Calculated properties

| Formula | Space group | Theory | Result |
|---|---|---|---|
| monoclinic Na₂HfSi₄O₁₁ | C2/c | r2SCAN meta-GGA | mean atoms-in-molecules (AIM) charge on Na 0.90 e; mean atoms-in-molecules (AIM) charge on Hf 2.83 e; mean atoms-in-molecules (AIM) charge on Si 3.34 e; mean atoms-in-molecules (AIM) charge on O -1.64 e |
| orthorhombic calcium rhodium boride (Ca₂Rh₅B₄) | Fmmm | r2SCAN meta-GGA | magnitude of CQ(B) 0.750 MHz; highest nuclear quadrupole resonance frequency of boron 0.401 MHz |
| LiH2At | Cmcm | HSE06 hybrid DFT | computed bandgap energy 5.1 eV |
| BaSr2CaAg | P4/mmm | r2SCAN meta-GGA | modulus of elasticity in shear 9.8 GPa; Young's modulus (Y) 24.6 GPa; Poisson's ratio σ 0.26; density 3.17 g/cm3; bulk modulus under hydrostatic loading 17.0 GPa; universal anisotropy index A^U 0.17 |
| triclinic C₇H₆ClNO₂ | P1̄ | r2SCAN+rVV10 | N 2p orbital occupancy per atom 3.6; band center ε_2p − E_VBM of occupied N states -3.13 eV; Cl 3p orbital occupancy per atom 5.1; band center ε_3p − E_VBM of occupied Cl states -2.46 eV |
| monoclinic strontium manganese oxide (SrMn₆O₁₂) | C2/m | r2SCAN+U | net spin moment 0.0 μB per atom |
| rhombohedral barium ruthenium rhenium oxide (Ba₄RuRe₂O₁₂) | R3̄m | r2SCAN meta-GGA | computed direct band gap 0.54 eV; computed band gap with SOC 0.45 eV |
| monoclinic manganese tin chloride (Mn₅SnCl₁₂) | C2/m | r2SCAN+U+rVV10 | computed bandgap energy 3.4 eV |